Computed values

Crystal & Theory & Length of the breaking C-O bond in the transition state [Å] & Magnitude of the imaginary frequency at the transition state in the rigid-slab approximation [1/cm] & net Bader charge on the adsorbate in the activated complex [e] & ZPE correction to the forward barrier [eV] \\
\hline
HCO* → CH* + O* on Cu(111) & rev-vdW-DF2 & 1.96 & 407 & -1.14 & -0.05 \\